Simulation summary

Task: estimate the GGA-PBEsol result for monoclinic ordered Ga₀.₇₅Al₀.₂₅As₀.₈₇₅Sb₀.₁₂₅ in #8.
Answer: formation energy from the elements -0.29 eV per atom

Task: estimate the OFR2 result for monoclinic S₄VZr in #7 (remark: doubtful: it includes the strain energy of another functional's geometry).
Answer: formation energy from the elements -1.23 eV per atom

Q: What does r2SCAN+SOC give for orthorhombic CeIrSb in #62 (remark: doubtful: it includes the strain energy of another functional's geometry)?
A: The formation energy from the elements is -0.96 eV per atom.

Task: estimate the PET-MAD-S 1.6 (machine-learned potential) result for monoclinic ordered Ge₀.₈Sn₀.₁Si₀.₁ in #8.
Answer: formation energy from the elements 0.03 eV per atom

Task: estimate the PET-MAD-S 1.6 (machine-learned potential) result for TlHF2 in I4/mcm.
Answer: formation energy from the elements -1.84 eV per atom

Task: estimate the HSE06 result for tetragonal ordered Cd₀.₈Zn₀.₂S₀.₈Te₀.₂ in #119.
Answer: formation energy from the elements -0.74 eV per atom

Q: What does HSE06 give for hexagonal GeRuTa in #187 (remark: doubtful: it includes the strain energy of another functional's geometry)?
A: The formation energy from the elements is -0.49 eV per atom.

Task: estimate the PET-OMAD-S (machine-learned potential) result for monoclinic PdTa₂Te₆ in #12 (remark: doubtful: it includes the strain energy of another functional's geometry).
Answer: formation energy from the elements -0.34 eV per atom